Compound	Space group	System	Theory	Remark	Relaxed work of separation (both faces together) [J/m²]
aluminum (Al)	Fm-3m	brittle cleavage along a (111) sheet of Pb solutes occupying Al lattice sites, 1 Pb per 4 primitive in-plane unit cells (planar density 3.63 × 10¹⁴ cm⁻²), electrically neutral cell, fracture plane between layers initially 2.30 Å apart	r2SCAN+rVV10 on r2SCAN geometries	not checked against measurements	1.003
copper (Cu)	Fm-3m	brittle cleavage along a (111) sheet of Al solutes occupying Cu lattice sites, 1 Al per 4 primitive in-plane unit cells (planar density 4.52 × 10¹⁴ cm⁻²), electrically neutral cell, fracture plane between layers initially 2.06 Å apart	r2SCAN+rVV10 on r2SCAN geometries	not checked against measurements	3.51